{"formula": "gamma-TiCu", "sg": "P4/nmm", "measured": "a = 3.12, c = 5.9 Å (γ, B11); TiCu (amorphous): density = 6.25 g/cm³", "xc": "r²SCAN", "lattice parameter along the a axis [Å]": 3.101, "c lattice constant [Å]": 5.865, "calculated density [g/cm^3]": 6.560, "average nearest-neighbor distance ⟨d_NN⟩ [Å]": 2.581, "shortest Ti nearest-neighbour distance [Å]": 2.622, "distance from titanium to the furthest atom in its first coordination sphere [Å]": 3.148}
{"formula": "C6H18Cr2N12", "sg": "#148", "case": "P = 4 GPa", "xc": "HSE", "magnetization M [μ_B/atom]": 0.2}
{"formula": "Ga2S3", "sg": "#8", "case": "uniaxial strain ε = +1.6% along [001]", "measured": "unstrained Ga2S3 (α): optical gap = 3.42 eV (77 K)", "xc": "r²SCAN", "computed electronic band gap [eV]": 1.9}
{"formula": "Ga2HfF8", "sg": "#12", "xc": "GGA-PBEsol", "remark": "doubtful", "electron band mass [m0]": 1.04}
{"formula": "V3WO8", "sg": "#65", "case": "biaxially strained by +1% in the (001) plane", "xc": "PET-OMat-S (machine-learned potential)", "strain energy per atom [meV/atom]": 1.788, "mean in-plane stress σ_∥ (positive = tensile) [GPa]": 2.667}
{"formula": "ScSiGeTaO8", "sg": "#119", "case": "biaxially strained by +2.4% in the (001) plane", "xc": "B3LYP", "computed minimum direct band gap [eV]": 5.863}
{"formula": "Nb10Si6C", "sg": "#162", "xc": "PET-OMat-S (machine-learned potential)", "cell volume per atom [Å3/atom]": 16}
{"formula": "BeSe2", "sg": "#12", "case": "P = 2 GPa", "xc": "r²SCAN", "remark": "doubtful", "cell volume per atom [Å3/atom]": 19}
{"formula": "CdAg7", "sg": "#225", "case": "constrained to the Ag7In lattice", "xc": "r²SCAN+rVV10", "computed electronic band gap [eV]": 0.0}
{"formula": "TiAg2Br6", "sg": "#148", "xc": "HSE", "computed electronic band gap [eV]": 2.0}
{"formula": "Sc4AsS4", "sg": "#12", "case": "ε = +4.5% along [100], all other strain components zero", "xc": "GGA-PBEsol", "density of states within about 0.2 eV of the Fermi energy [states/eV per atom]": 0.274, "strain energy per atom [meV/atom]": 14.10, "tension-positive uniaxial stress [GPa]": 4.926}
{"formula": "ScGe2SbTe5", "sg": "#156", "xc": "LDA", "computed minimum direct band gap [eV]": 0.501}